Crystal	Space group	Functional	Remark	Volume [Å³ per atom]
Pd2Ge	I4/mmm	PET-MAD-S 1.6 (machine-learned potential)	doubtful: it relaxed to a cell whose proportions differ from the given one's by over 8%	16
Ti2NbAl	P4/mmm	DFT (PBEsol)	-	16